crystal & space group & theory & remark & alloy formation enthalpy from the R3m parent compounds ZrCl2 and HfCl2 [meV per atom] \\
\hline
ordered Hf0.75Zr0.25Cl2 & R3m & r2SCAN+rVV10 & doubtful: it includes the strain energy of another functional's geometry & 0.127 \\